First-principles data

When interstitial C in zinc-blende BP in F-43m (charge +1, 1 unpaired electron) is calculated with PBEsol (partly with r2SCAN force constants) + T-matrix (remark: not checked against measurements; leaves out scattering by the defect's spin or reorientation; from a small supercell, whose images affect the defect strongly), the lowest resonant phonon-scattering frequency, sharp or broad, from the scattering phase shifts is 5.3 THz. When W on Si's site in diamond cubic Si in Fd-3m (charge -1, 1 unpaired electron) is calculated with r2SCAN + T-matrix (remark: not checked against measurements; leaves out scattering by the defect's spin or reorientation; sensitive to a small gap between the defect's levels), the lowest resonant phonon-scattering frequency, sharp or broad, from the scattering phase shifts is 2.2 THz. When interstitial Si in diamond-cubic Ge in Fd-3m (neutral) is calculated with r2SCAN + T-matrix (remark: not checked against measurements), the lowest resonant phonon-scattering frequency, sharp or broad, from the scattering phase shifts is 1.4 THz. When Ga_{C} in 4H-SiC (4H, on C(h), q = 0, 2S = 1) is calculated with PBEsol (partly with r2SCAN force constants) + T-matrix (remark: not checked against measurements; leaves out scattering by the defect's spin or reorientation; rough, as its electronic state depends on the k-points; sensitive to a small gap between the defect's levels), the lowest resonant phonon-scattering frequency, sharp or broad, from the scattering phase shifts is 4.0 THz. We ran PBEsol (partly with r2SCAN force constants) + T-matrix on P on Ge's site in rutile GeO2 in P42/mnm (charge +1) (remark: not checked against measurements; the defect's scattering is probably a little low; a charged defect's resonance can depend on the cell's size) and found that its lowest resonant phonon-scattering frequency, sharp or broad, from the scattering phase shifts is 5.8 THz. We ran PBEsol (partly with r2SCAN force constants) + T-matrix on P_{In} in wurtzite InN in P6_3mc (defect charge of +2) (remark: not checked against measurements; the defect's scattering is probably a little low; a charged defect's resonance can depend on the cell's size; the host's gap nearly or wholly closes in this functional) and found that its lowest resonant phonon-scattering frequency, sharp or broad, from the scattering phase shifts is 4.0 THz. When Si_{Hf} in m-HfO2 (defect charge of -2) is calculated with PBEsol (partly with r2SCAN force constants) + T-matrix (remark: not checked against measurements; the defect's scattering is probably a little low; a charged defect's resonance can depend on the cell's size; the host's anharmonic force constants fit less well than usual), the lowest resonant phonon-scattering frequency, sharp or broad, from the scattering phase shifts is 4.3 THz. We ran r2SCAN + T-matrix on Zr on Sn's site in rutile SnO2 in P42/mnm (neutral) (remark: not checked against measurements) and found that its lowest resonant phonon-scattering frequency, sharp or broad, from the scattering phase shifts is 2.9 THz. When Mg_{i} in α-Ga2O3 in R-3c (defect charge of +2) is calculated with PBEsol (partly with r2SCAN force constants) + T-matrix (remark: not checked against measurements; the defect's scattering is probably a little low; a charged defect's resonance can depend on the cell's size), the lowest resonant phonon-scattering frequency, sharp or broad, from the scattering phase shifts is 3.8 THz. We ran HSE06 (partly with r2SCAN force constants) + T-matrix on Sb on B's site in BN in F-43m (neutral) (remark: not checked against measurements; from a small supercell, whose images affect the defect strongly) and found that its lowest resonant phonon-scattering frequency, sharp or broad, from the scattering phase shifts is 5.5 THz. When As_{i} in diamond (C) (q = +2, 1 unpaired spin) is calculated with r2SCAN + T-matrix (remark: not checked against measurements; leaves out scattering by the defect's spin or reorientation), the lowest resonant phonon-scattering frequency, sharp or broad, from the scattering phase shifts is 6.4 THz. We ran r2SCAN + T-matrix on S on O's site in ZnInGaO4 in R3m (ordered model, (1 Ga + 3 Zn)-coordinated O site, neutral) (remark: not checked against measurements; the real, disordered material conducts heat much less well) and found that its lowest resonant phonon-scattering frequency, sharp or broad, from the scattering phase shifts is 2.5 THz. We ran r2SCAN + T-matrix on B_{O} in wurtzite ZnO (charge state +3, B relaxed off-center, resembling an interstitial–vacancy pair) (remark: not checked against measurements; the defect's scattering is probably a little low; a charged defect's resonance can depend on the cell's size) and found that its lowest resonant phonon-scattering frequency, sharp or broad, from the scattering phase shifts is 1.7 THz. We ran r2SCAN + T-matrix on Br_{O} in B1 MgO (defect charge of +1) (remark: not checked against measurements; the defect's scattering is probably a little low; a charged defect's resonance can depend on the cell's size) and found that its lowest resonant phonon-scattering frequency, sharp or broad, from the scattering phase shifts is 5.2 THz. When Sb_{Al} in 2H-AlN (charge-neutral) is calculated with PBEsol (partly with r2SCAN force constants) + T-matrix (remark: not checked against measurements), the lowest resonant phonon-scattering frequency, sharp or broad, from the scattering phase shifts is 2.4 THz. We ran r2SCAN + T-matrix on Ca_{Si} in zinc-blende GeSi (ordered cell, q = 0, Ca relaxed off-site) (remark: not checked against measurements; rough, as its electronic state depends on the k-points; the real, disordered material conducts heat much less well; rough, as an atom is too loosely held to be harmonic; sensitive to a small gap between the defect's levels) and found that its lowest resonant phonon-scattering frequency, sharp or broad, from the scattering phase shifts is 1.1 THz.